DFT results

crystal & symmetry & case & method & half the trace of the surface stress tensor (tensile positive) [N/m] \\
\hline
Bi$_2$CuS$_5$Sn & Cmc2$_1$ & (100)-oriented surface, top layer Bi2CuS5Sn, then Bi2CuS5Sn & DFT-r2SCAN & 0.5 \\
eta-Mn3N2 & I4/mmm & (112) surface, ending in MnN over Mn & DFT-r2SCAN & 2.5 \\
Dy2Pd2In & P4/mbm & (201) surface, ending in Pd over Dy & DFT-r2SCAN & 0.9 \\
Al$_5$Co$_6$Mn & Cmmm & (021)-oriented surface, top layer half a layer of Al, then Co, Al, Co, Al, Co and Mn & DFT-r2SCAN & 1.3 \\
Al$_4$CoMn$_3$ & P4/mmm & (100)-oriented surface, top layer half a layer of Al, then Mn$_3$Co & DFT-r2SCAN & 1.7 \\
Al$_8$Mn$_4$Y & I4/mmm & (110)-oriented surface, top layer half a layer of Mn, then 2 Al & DFT-r2SCAN & 0.9 \\
Sr5Mo2N7 & P-1 & (001) surface, ending in Mo over N & DFT-r2SCAN & -0.2 \\
cubic Laves phase LaRu$_2$ & - & (111)-oriented surface, top layer half a layer of Ru, then La & DFT-r2SCAN & 2.4 \\
C2H3CuN4S & P21/c & (001) surface, ending in half a plane of N over H & r²SCAN+rVV10 & 0.1 \\
calcium tantalum oxynitride & Pmc21 & (010) surface, 2 O termination above O & DFT-r2SCAN & 2.0 \\
CHf$_3$N$_2$ & Immm & (001)-oriented surface, top layer HfN, then HfC & DFT-r2SCAN & 1.7 \\
BNaS$_2$ & R$\bar{3}$c & (11$\bar{2}$0)-oriented surface, top layer Na (out of Na$_2$S), then NaS (out of Na$_2$S) and S & DFT-r2SCAN & -0.1 \\
Ca3RuO6 & R-3 & (21-34) surface, ending in Ca3O6 over 2 Ru & DFT-r2SCAN & -0.1 \\
Eu3Pd4As4 & Pmmm & (001) surface, ending in half a plane of Eu over As & DFT-r2SCAN & 0.1 \\
triclinic BiO$_4$Ta & - & (001)-oriented surface, top layer O, then Bi, O, O, Ta and O & DFT-r2SCAN & 1.1 \\
InO$_4$W & Cmmm & (111)-oriented surface, top layer O, then O and InW & r²SCAN+U & 1.3 \\
patronite VS4 & C2/c & (10-1) surface, ending in S (out of 3 S) over 2 S (out of 3 S) and S & r²SCAN+rVV10 & 0.1 \\
Hg$_4$Ni & Im$\bar{3}$m & (211)-oriented surface, top layer half a layer of Hg, then NiHg$_2$ & DFT-r2SCAN & 0.6 \\
AsPd$_5$Y & P4/mmm & (101)-oriented surface, top layer half a layer of Pd, then Pd and Pd & DFT-r2SCAN & 0.3 \\
Ca$_2$Ge$_2$Sn & P4/mbm & (100)-oriented surface, top layer Ca, then Ge & DFT-r2SCAN & 0.4 \\
Sc5As4Se & Immm & (010) surface, ending in Sc5As4Se over Sc5As4Se & DFT-r2SCAN & 1.7 \\
IrAl4Ge & I41/amd & (101) surface, ending in half a plane of Al over Ge & DFT-r2SCAN & 1.4 \\
AsSc$_4$Te$_4$ & C2/m & (101)-oriented surface, top layer AsSc4Te4, then AsSc4Te4 & r²SCAN+rVV10 & 0.9 \\
BaBiCu & P6$_3$/mmc & (10$\bar{1}$2)-oriented surface, top layer CuBi, then 2 Ba & r²SCAN+rVV10 & 0.2 \\